Crystal	System	Theory	Remark	Result
a Ga vacancy near the interface of HfO2 on GaN(0001)	0.9 Å into the GaN from interface 1, the Ga face, (0001), of GaN against HfO2, at a site bonded to 3 N + 1 O	HSE06 hybrid DFT	one site in one model; the defect moves or rebonds away from this site; includes a wider rearrangement of the stack; not converged with the cell's size; this method missed its lab check	vertical transition level relative to the valence band maximum of GaN, q = +4 → +3 1.60 eV; reorganisation energy released in charge state +3 after vertical charge transition from +4 0.81 eV; vertical transition level relative to the valence band maximum of GaN, q = +3 → +4 -0.01 eV; reorganisation energy released in charge state +4 after vertical charge transition from +3 0.80 eV; configuration-coordinate difference ΔQ between the +4 and +3 charge states 2.8 amu^½ Å
Ga vacancy near the interface of SiO2 on the polar faces of GaN	3.3 Å into the GaN from interface 1, the Ga face, (0001), of GaN against SiO2, at a site bonded to 4 N	HSE06 hybrid DFT	one site in one model; not converged with the cell's size; this method missed its lab check	vertical transition level relative to the valence band maximum of GaN, q = -2 → -3 2.91 eV; reorganisation energy released in charge state -3 after vertical charge transition from -2 0.72 eV; vertical transition level relative to the valence band maximum of GaN, q = -3 → -2 1.60 eV; reorganisation energy released in charge state -2 after vertical charge transition from -3 0.59 eV; configuration-coordinate difference ΔQ between the -2 and -3 charge states 1.8 amu^½ Å